First-principles data

When inward migration of O at the ScSi(010) surface with Sc termination (axes c < a < b, the most weakly bound atom of an adsorbed layer of 10.3 O atoms/nm² (6 per cell), with the others left on the surface, from its most stable site up to 2.15 Å deep to that 2.15 to 4.3 Å deep) is calculated with r2SCAN+rVV10 on rescaled rev-vdW-DF2 geometries (remark: not checked against measurements; a whole plane shifted sideways, so it may depend on the slab's size; metastable, as a structure with another adatom moved lies lower; the saddle leads to a state with a displaced host atom; not the effective barrier, as the route passes a lower minimum that would trap the atom), the saddle-point energy relative to the initial site, ZPE not included is 1.12 eV.